Simulation summary

formula; space group; method; refractive index at 589 nm (across c); refractive index at 589 nm (along c)
Hg₂AgCs₃Cl₈; P-3m1; r2SCAN+rVV10 shifted to the HSE06 gap; 1.89; 1.95